First-principles data

r²SCAN run on symmetric [1-10] tilt grain boundary on the (221) plane in rutile SnO2 (remark: not checked against measurements) finished: grain-boundary energy, γ_GB = 1.679 J m⁻², excess volume normalized by grain boundary area = 0.07 Å